Calculated properties

compound; system; functional; remark; effective coordination number in cation layer 1 (counted from the surface, mean of both faces); effective coordination number in cation layer 2 (counted from the surface, mean of both faces)
(10-10)-cut slab of B4 (wurtzite, P63mc) ZnO with 3 cationic layers and vacuum on both sides; before adsorption; r2SCAN+rVV10; not checked against measurements; 3.4; 4.0